First-principles data

compound	symmetry	case	functional	remark	magnetic moment per atom [μB/atom]	observed
trigonal Ti2SiCrC4	P3m1, #156	-	v2-sregTM	-	0.24	-
orthorhombic MgMo2O4	Imma, #74	-	DFT-PBEsol	-	0.00	-
tetragonal Mn2Fe3Ni2	I4mm, #107	(110) biaxial strain, ε = -3%	DFT-PBEsol	doubtful: the cells may be in different spin or electronic states, so their differences needn't come from the stated change	0.40	-
tetragonal ordered Fe3Si0.5Ge0.5	P4/mmm, #123	↑↓↑↓ spin stacking of (100) planes	DFT-PBEsol	-	0.11	-
orthorhombic CoPd3	Pmmn, #59	UUDD spin arrangement	AM05	-	0.00	CoPd3 (phase not stated): saturation moment per atom = 0.84 μB
Nb7Co	Im-3m	-	HISS	-	0.07	-
Sr5Mn5O13	P4/m	-	hybrid DFT (HSE06)	not the ground state	0.83	-
pyrolusite (MnO2)	-	(001) biaxial strain, ε = +1.5%	HISS	-	0.00	-
WCo6	I4/mmm	-	DFT-PBEsol	-	1.21	-
orthorhombic Co6Fe3Al2In	Immm, #71	-0.75% uniaxial deformation along [100]	DFT-PBEsol	-	1.25	-
cubic V3Zn	Pm-3m, #221	↑↓↑↓ spin stacking of (111) planes	optB88-vdW	doubtful	0.00	-
tetragonal MnGe2	I4/mmm, #139	-	WC	-	0.34	-
tetragonal ScAgCu2F8	I-4, #82	(001) biaxial strain, ε = +3.6%	hybrid DFT (HSE06)	-	0.17	-
monoclinic MnFe2PtPd2	C2/m, #12	-	DFT-PBEsol	-	1.75	-
LiMnIrO6	P312	-	vdW-DF2	doubtful	0.15	-
CrS	P63/mmc	-1.2% biaxial strain in the (0001) plane	PBEsol+SOC	-	0.00	-